gaseous HfEtCl, name: chloro(ethyl)hafnium by binary-encounter-Bethe (BEB) theory on G0W0 levels//ωB97X-D3(BJ) (remark: not checked against measurements; the spin-orbit correction may lower a closed shell slightly too much) => electron-impact TICS at 8 eV 0.424 Å², electron-impact TICS at 10 eV 1.30 Å², electron-impact TICS at 12 eV 2.29 Å², electron-impact TICS at 15 eV 4.48 Å², electron-impact TICS at 20 eV 8.07 Å², electron-impact TICS at 30 eV 12.4 Å²
gaseous Pt(CO)2(PMe3), name: dicarbonyl(trimethylphosphine)platinum by binary-encounter-Bethe (BEB) theory on G0W0 levels//ωB97X-D3(BJ) (remark: not checked against measurements) => electron-impact TICS at 8 eV 0.0680 Å², electron-impact TICS at 10 eV 1.02 Å², electron-impact TICS at 12 eV 2.39 Å², electron-impact TICS at 15 eV 4.89 Å², electron-impact TICS at 20 eV 10.7 Å², electron-impact TICS at 30 eV 19.0 Å²
gaseous AlH(SiMe3), name: hydrido(trimethylsilyl)aluminium by binary-encounter-Bethe (BEB) theory on G0W0 levels//ωB97X-D3(BJ) (remark: not checked against measurements) => electron-impact TICS at 8 eV 0.233 Å², electron-impact TICS at 10 eV 0.906 Å², electron-impact TICS at 12 eV 2.01 Å², electron-impact TICS at 15 eV 4.28 Å², electron-impact TICS at 20 eV 8.80 Å², electron-impact TICS at 30 eV 14.3 Å²
gaseous Hf(NMe2)2(NEtMe), name: bis(dimethylamido)(ethylmethylamido)hafnium by binary-encounter-Bethe (BEB) theory on G0W0 levels//ωB97X-D3(BJ) (remark: not checked against measurements) => electron-impact TICS at 8 eV 0.896 Å², electron-impact TICS at 10 eV 2.40 Å², electron-impact TICS at 12 eV 4.14 Å², electron-impact TICS at 15 eV 7.63 Å², electron-impact TICS at 20 eV 15.2 Å², electron-impact TICS at 30 eV 25.7 Å²